With DFT (PBEsol), we obtain for Li3NbS4 (P-43m) a VRH Poisson's ratio of 0.260, an aggregate compressional wave velocity V_P of 3.303 km/s, a shear sound speed (polycrystalline) of 1.882 km/s and a Debye temperature from elastic constants of 207.1 K.

When BaO (Fm-3m) is measured, the Poisson's ratio is 0.297 (rock salt, 298 K, adiabatic, Hill average of single-crystal constants, ultrasonic pulse), the longitudinal speed of sound is 4.523 km/s (rock salt, 298 K, adiabatic, Hill average of single-crystal constants, ultrasonic pulse), the transverse speed of sound is 2.473 km/s (rock salt, 280 K, adiabatic, Hill average of single-crystal constants, ultrasonic pulse) and the Debye temperature is 320 K. Calculations on B1 BaO with DFT (r2SCAN) yield a VRH Poisson's ratio of 0.279, an aggregate compressional wave velocity V_P of 4.645 km/s, a shear sound speed (polycrystalline) of 2.571 km/s and a Debye temperature from elastic constants of 306.2 K.